DFT results

According to MS1, Au6HfPd (space group No. 5) (remark: doubtful: it includes the strain energy of another functional's geometry) has an E_rel (reference: C2/m ordering, 50% unlike pairs) of 6.799 meV per atom. According to BLYP, Al6NiTi (space group No. 5) (remark: doubtful: it includes the strain energy of another functional's geometry) has an E_rel (reference: C2/m ordering, 50% unlike pairs) of -22.32 meV per atom.